{"formula": "rhombohedral barium fluorogermanate (BaGeF₆)", "sg": "#166", "xc": "DFT-r2SCAN", "E_ST(h⁺) [eV]": 1.32, "separation between the STH level and the top of the valence band [eV]": 3.58, "hole polaron hopping barrier [eV]": 0.04}
{"formula": "monoclinic Fe₂MgO₁₄Sr₆W", "sg": "#5", "xc": "r2SCAN+U", "formation energy from the elements [eV/atom]": -2.7}
{"formula": "SrMn3(P2O7)2", "sg": "P21/c", "xc": "r2SCAN+U", "energy to create one oxygen vacancy on a crystal facet [eV]": 3.89}
{"formula": "monoclinic Cl₅CuK₄", "sg": "#12", "xc": "DFT-r2SCAN", "theoretical density [g/cc]": 2.14, "cohesive energy of the solid [eV/atom]": 3.25}
{"formula": "triclinic As₂MnO₆Si", "sg": "#2", "xc": "r2SCAN+U", "maximum local magnetic moment [Bohr magnetons]": 4.07, "magnetisation μ_0M [T]": 0.00, "magnetic energy difference ΔE = E_other − E_FM (lowest-energy other order) [meV per magnetic atom]": -51}
{"formula": "TlCu3S2", "sg": "P-3m1", "case": "(0001) surface", "xc": "r2SCAN+rVV10", "ionisation energy [eV]": 4.6}
{"formula": "hexagonal AsC₂Ti₃", "sg": "#194", "xc": "DFT-PBEsol", "theoretical density [g/cc]": 5.65, "energy relative to competing phases [meV/atom]": -12, "DOS at the Fermi level [per eV per atom]": 0.59}
{"formula": "tetragonal ReW", "sg": "#131", "xc": "DFT-r2SCAN", "theoretical density [g/cc]": 19.89, "cohesive energy of the solid [eV/atom]": 7.69, "DOS at the Fermi level [per eV per atom]": 0.844}
{"formula": "(100)-oriented cubic Cu₃La₃Sb₄ surface", "sg": "#220", "xc": "DFT-r2SCAN", "remark": "may be polar", "surface energy γ [J/m2]": 1.1}
{"formula": "monoclinic cesium metatantalate (CsTaO₃)", "sg": "#12", "xc": "r2SCAN+rVV10", "volume per atom [Å3/atom]": 17}
{"formula": "(001)-oriented tetragonal AuPd surface", "sg": "#141", "xc": "DFT-r2SCAN", "E_vac − E_F [eV]": 5.3}
{"formula": "(100)-oriented tetragonal Al₄BaLa₄Li₁₀O₂₀Si surface", "sg": "#121", "xc": "DFT-r2SCAN", "surface energy γ [J/m2]": 1.3}